Computed values

According to r2SCAN+rVV10, a Hf atom (in a molecule with no bond to the surface; bonded to 2 Cl and 10 C) of intact adsorbed HfCp2Cl2 on amorphous SiO2 bearing 4.1 OH groups per square nanometer (coverage 0.69 per nm²) (remark: one small patch, and a learned potential made the glass; the surface is metastable, as it has a lower form) has a Hf-Cl bond length (min) of 2.39 angstrom, a longest Hf–Cl bond of 2.47 angstrom, a Hf-C bond length (min) of 2.45 angstrom, a longest Hf–C bond of 2.51 angstrom and a z − z(top heavy atom of the adsorbate-free surface) of 1.1 angstrom.

According to r2SCAN+rVV10, a Hf atom (in Cl2Hf; bonded to 2 Cl, and to 3 Si of the surface) of reacted HfCl4 (split into Cl2Hf (on Si) and 2 × Cl (on Si)) on unpassivated silicon (100) in the p(2×2) tilted-dimer structure (coverage 0.85 per nm²) (remark: other products may be lower) has a Hf-Cl bond length (min) of 2.29 angstrom, a longest Hf–Cl bond of 2.30 angstrom, a minimum Hf–Si bond distance to the substrate of 2.61 angstrom, a distance from Hf to the farthest surface Si atom bonded to it of 2.97 angstrom and a z − z(top heavy atom of the adsorbate-free surface) of 1.4 angstrom.